| Crystal | System | Theory | Remark | V(r = 0.5 Å) [eV] | V(r = 0.6 Å) [eV] | V(r = 0.7 Å) [eV] | V(r = 0.8 Å) [eV] | V(r = 0.9 Å) [eV] | V(r = 1 Å) [eV] |
|---|---|---|---|---|---|---|---|---|---|
| isolated neutral N–I diatomic system | pair energy minus the sum of the isolated-atom energies, lowest state found | scalar-relativistic LDA | not checked against measurements | 772.7 | 438.1 | 262.1 | 165.2 | 106.9 | 66.62 |